Q: What does rev-vdW-DF2 give for Co diffusion along the coincidence interface of Cu(111) with two sheets of 2H-MoS2 (matched at 19:12 surface cells, rotated by 6.6°, MoS2 strained by -0.2% and -0.2%) (remark: the same calculation in r2SCAN missed its lab check; an idealized interface)?
A: The migration barrier of the pair of substitutional Co and a vacancy on Cu sites (along [-101]) is 1.35 eV, the migration barrier of the pair of substitutional Co and a vacancy on Cu sites (along [1-21]) is 1.35 eV, the migration barrier of the Co interstitial or interstitialcy (along [-101]) is 1.44 eV and the migration barrier of the Co interstitial or interstitialcy (along [1-21]) is 1.44 eV.